formula  case  functional  remark  transition level above valence band of amorphous InGaZnO4 (+2/0) [eV]
oxygen vacancy (V_O) close to the interface between amorphous SiO2 and amorphous InGaZnO4 (model 2)  6.6 Å deep in a-InGaZnO4, measured from interface 1  r2SCAN meta-GGA  one site in one model; the glass itself may hold the carrier; a nearby site is lower; a lower state of another sort isn't counted; a lower structure may be missing; the same calculation in HSE06 missed its lab check  1.39
Ga-site Sn with added H close to the a-Al2O3/a-InGaZnO4 interface  2.5 Å deep in a-InGaZnO4, measured from interface 1  TASK  one site in one model; the glass itself may hold the carrier; includes a wider rearrangement of the stack; the same calculation in HSE06 missed its lab check  2.30